DFT results

formula	symmetry	system	functional	result
CaAs$_2$O$_6$	P6$_3$/mcm	-	hybrid DFT (HSE06)	computed minimum direct band gap 5.95 eV; computed band gap with SOC 5.65 eV
BaZn$_2$O$_3$	Cmc2$_1$	-	hybrid DFT (HSE06)	computed bandgap energy 3.54 eV
Ba$_5$V$_5$O$_{14}$	P-3m1	-	DFT (r2SCAN)	volume per atom 14.5 Å^3/atom
Zn$_3$BeTe$_4$	P-43m	-	r2SCAN+rVV10	E$_f$ -0.50 eV per atom
Nb$_5$Bi	Cmmm	-	DFT (r2SCAN)	a* − b* -1.4
Ta$_3$Pd$_2$ (10-11)	R-3m	-	r2SCAN+rVV10	workfunction 4.50 eV
HoRh$_2$Ge$_2$	I4/mmm	-	DFT (r2SCAN)	ρ$_{calc}$ 9.95 g cm⁻³; energy above the convex hull of competing phases -19 meV atom⁻¹; Fermi-level density of states 0.47 per eV per atom
orthorhombic TmBCO	-	wavelength: 555, thickness: 200	DFT-PBEsol	minimum plasma energy over polarizations 0.77 eV; ω$_p$,mid/ω$_p$,max (principal values) 0.75; reflectance R at λ = 555 nm 22 %; plasmonic FOM (−Re ε/Im ε) at 555 nm 0.00; perceptual lightness L* 54; a* (CIE 1976 L*a*b*) 4
tetragonal TaO(PO$_4$)	-	-	DFT (r2SCAN)	E$_f$ -2.79 eV per atom
Y$_2$Pd$_2$Al	Immm	-	DFT (r2SCAN)	volume per atom 20.9 Å^3/atom
CaNb$_2$O$_4$	Pbcm	-	r2SCAN, from the elastic constants	polycrystalline longitudinal sound velocity 7.20 km/s; v$_t$ (polycrystal) 4.00 km/s; elastic Debye temperature 556 K
TaNb$_4$Sb$_2$	I4/mmm	-	r2SCAN+rVV10	magnetization M 0.00 μB/atom
ordered Hg$_{0.5}$Cd$_{0.5}$Te	R3m	-	hybrid DFT (HSE06)	E$_f$ -0.44 eV per atom
K$_3$TiSe$_3$	P2$_1$/c	gap: HSE06, wavelength: 193, period: 100, width: 30, height: 150	Meep, on r2SCAN+rVV10 with the gap of HSE06	wire-grid polarisation extinction ratio for 193 nm light 27.7 dB; pass-axis transmittance of the wire grid at 193 nm 32 %
Ca2GeS4	Pnma	(100) surface	DFT (r2SCAN)	surface energy γ 0.58 J m-2
beta-SnWO$_4$	-	-	DFT (r2SCAN)	ε$_∞$ 4.01; lowest optical phonon frequency 49 cm⁻¹; highest Γ-point phonon frequency including LO–TO splitting 973 cm⁻¹